Task: estimate the r²SCAN result for Rh2HfSn (space group I4/mmm).
Answer: shear modulus μ 73 GPa and Young's modulus (Y) 195 GPa

Task: estimate the r²SCAN result for Na12BiNb3O16 (space group R3m, no. 160).
Answer: shear modulus μ 49 GPa and Young's modulus (Y) 120 GPa

Task: estimate the r²SCAN result for AgCuU2V2O12 (space group P21/c).
Answer: shear modulus μ 15 GPa and Young's modulus (Y) 39 GPa

Q: What does r²SCAN give for PtAlSi (space group P42/mmc, no. 131)?
A: The shear modulus μ is 51 GPa and the Young's modulus (Y) is 140 GPa.